Computed values

HSE06 run on ScInS2 in R-3m, (11-20) surface, 3.7 Å film finished: mean nearest-neighbour distance = 2.589 Å, film thickness (nucleus to nucleus) = 1.985 Å, minimum nearest-neighbour distance = 2.445 Å
HSE06+D3 run on monoclinic TeO₃ in C2/m, nanosheet, 2-layer slab finished: mean nearest-neighbour distance = 1.931 Å, distance between the outermost atomic planes = 7.084 Å, mean interlayer distance = 4.940 Å